According to r²SCAN+rVV10, a C atom (in a molecule with no bond to the surface; bonded to 3 H and C) of intact adsorbed HexSH on α-cristobalite SiO2(101) with 4.9 single silanols per nm² (coverage 0.61 per nm²) has a C–H bond length of 1.09 Å, an internuclear distance of the carbon-carbon bond of 1.52 Å and a vertical distance above the highest heavy atom of the adsorbate-free surface of 1.3 Å.